First-principles data

At the HSE06 ΔSCF level, a Si atom (bonded to 1 F at 1.60 Å, 1 O at 1.62 Å and 2 N at 1.70 to 1.77 Å; bonded to the added F; 4.1 Å into the amorphous Si4O5N2 from the interface) at a Si dangling bond (backed by two N and one O) with added F (charge 0; 4.1 Å into the amorphous Si4O5N2 from the interface) in a stack of Si4O5N2 on Si(001) (remark: atoms' shifts narrowly missed their lab check; one small model of the interface; the frozen core made Si's shifts 12% too large in test molecules; includes this model's interface dipole) shows a Si 2p XPS chemical shift from the mean binding energy inside the defect-free silicon of 3.92 eV.